Computed values

Ge2 Ni1 Pd1 [P2_1/m] by rev-vdW-DF2 → electronic density of states near the Fermi level (within about 0.2 eV) 0.359 states/eV per atom
Ba1 Bi2 Rh2 [I4/mmm] by LDA (VWN) → electronic density of states near the Fermi level (within about 0.2 eV) 1.002 states/eV per atom
Ti2Co4GaAl [I-4m2] by PET-OMat-S (machine-learned potential) → transverse elastic wave velocity in the polycrystal 3.257 km/s, Debye temperature (elastic) 467.0 K
Gd1 O4 Y1 [Cm], in the unit cell of LuYO4 by DFT (r2SCAN) (remark: doubtful) → me* 1.72 m0
C2 Cl3 N1 [P2_1/c], P = 1.5 GPa by DFT (LDA) → calculated band gap 4.06 eV
C2 Ga2 Ti1 Zr5 [Amm2] by MACE-MPA-0 (machine-learned potential) → cell volume per atom 16.9 A^3/atom
Cd6 Hf1 O8 [Fm-3m], P = 2 GPa by mBEEF → cell volume per atom 13.9 A^3/atom
CsSnH [P21/m] by DFT (r2SCAN) → calculated band gap 0.76 eV
As1 Ga3 In3 P5 [P3m1], -1% uniaxial strain parallel to [1-100] by HSE06@PBE → calculated band gap 1.31 eV
Sr3Ga3Si2SbO14 [P321] by DFT (r2SCAN) → absorption edge at α = 10 μm⁻¹ 5.195 eV, optical reflectance for 589 nm light 7.898 %, n at 589 nm 1.782, absorption index k at 589 nm 0.000, n at 193 nm 1.974, absorption index k at 193 nm 0.170
Al1 Mo4 Ti1 W2 [R3m], R3m chemical order, 75% hetero-pairs by PET-OMat-S (machine-learned potential) → formation enthalpy -0.07 eV/atom
Ag1 Hg2 In1 Sc4 [R-3m] by PET-OMat-S (machine-learned potential) → cell volume per atom 21.7 A^3/atom
Mo1 O5 Zn2 [C2] by DFT (r2SCAN) → direction-averaged hole mass mh (harmonic mean) 1.661 m0
Cl1 Cs2 F3 Pd1 [Amm2] by hybrid DFT (HSE06) → calculated minimum direct band gap 3.911 eV
ordered Mg0.25Hg0.75Se [Amm2] by SevenNet-l3i5 (machine-learned potential) → energy relative to the I-42m ordering -2.059 meV/atom
K1 Se2 Ti1 [C2/c] by PBEsol+DMFT → largest long-lived d-shell local moment in the paramagnetic state 0.724 μB, largest instantaneous d-shell magnetic moment 1.580 μB
Cd1 O6 Te1 Ti1 [P-31m] by hybrid DFT (HSE06) → calculated band gap 0.00 eV
Mg3HfTi2Pd6 [Cmmm] by hybrid DFT (HSE06) → electronic density of states near the Fermi level (within about 0.4 eV) 0.514 states/eV per atom
C6 N4 [P2_1/c] by GLLB-SC (remark: doubtful) → direction-averaged hole mass mh (harmonic mean) 2.297 m0
Mo1 O8 V2 [C2/m], P = 8 GPa by DFT (LDA) → electronic density of states near the Fermi level (within about 0.4 eV) 0.161 states/eV per atom
Al6Pb5 [R-3c] by DFT-PBEsol → formation enthalpy 0.32 eV/atom
Cu4 Gd1 Sc1 [Pnnm] by DFT (r2SCAN) → total magnetic moment per atom 1.23 μB per atom
Au5 Mn2 Si1 [Pbam] by optB86b-vdW → electronic density of states near the Fermi level (within about 0.4 eV) 0.556 states/eV per atom, spin polarization near EF -42.93 %, largest on-site spin moment 3.922 μB
Ag6 Cu1 [C2/m], under +3.6% shear between [100] and [010] by GFN1-xTB (tight binding) → elastic strain energy 2.221 meV/atom, shear stress 1.109 GPa